DFT results

Task: estimate the PBE+D4 result for the (010) facet of monoclinic Cs₂O₆BrCl in Cm (slab thickness = 6.4 Å).
Answer: valence band maximum below the vacuum level 6.41 eV

Q: What does GGA-PBE give for tetragonal TiNiSi in P4/nmm?
A: The lowest zone-center optical phonon frequency (negative if imaginary) is 166.9 cm-1.

Task: estimate the r²SCAN result for the (010) facet of monoclinic In₂GaAlSb₄ in Cm (slab thickness = 4.5 Å).
Answer: electron affinity χ 3.72 eV

Task: estimate the PET-OMAD-S (machine-learned potential) result for rhombohedral ordered BiSb₀.₂₅As₀.₇₅ in R3m.
Answer: arithmetic mean of the Voigt and Reuss shear moduli 21.88 GPa, Young's modulus E in the Hill approximation 56.04 GPa, C11 84.62 GPa, C12 31.01 GPa, C13 28.90 GPa and C33 49.58 GPa

Q: What does GLLB-SC give for sinoite (disilicon dinitride oxide)?
A: The theoretical max. energy gap near EF is 7.878 eV and the theoretical energy gap between occupied and unoccupied states is 7.878 eV.

Task: estimate the PBE+D3(BJ) result for a sheet of WSTe in R3m (3 layers).
Answer: cleavage energy Ecl 0.86 J/m2

Q: What does PBEsol+D3(BJ) give for Ga4Al2P5As in Cm (remark: doubtful: it includes the strain energy of another functional's geometry)?
A: The heat of formation is -0.37 eV per atom.

Q: What does GGA-PBE give for a slab cut parallel to the (100) plane of SrCaTi₂O₆ (approximately 8 Å thick, with S on the outermost O sites)?
A: The valence band maximum below the vacuum level is 7.00 eV.